First-principles data

compound  space group  case  theory  remark  result
α-cristobalite SiO2(101) surface with 4.9 single silanol groups per nm²  -  band of the antisymmetric Si-O stretch of O bonded to two Si (one mode per cell) at the reacting site before the step O-SiH3* + H2O → O-SiH2(OH)* + H2 (earlier: SiH3(NiPr2) binds at O-H and loses NiPr2 as HNiPr2), cell area 1.6 nm²  rev-vdW-DF2  not checked against measurements  IR intensity per cell with the field normal to the surface 220 km/mol
monoclinic HfO2  P21/c  Ca on Hf's site next to interstitial H, charge 0, spin 1/2, about C1 symmetry, nucleus: Ca with 1 H at 2.18 Å and 7 O at 2.21 to 2.48 Å, part of the defect, 2.48 Å from the atom with the most spin  r²SCAN on HSE06 geometries  this charge is never the stable one; the sign means little, as η is near 1  quadrupole coupling constant e²qQ/h of ⁴³Ca -1.45 MHz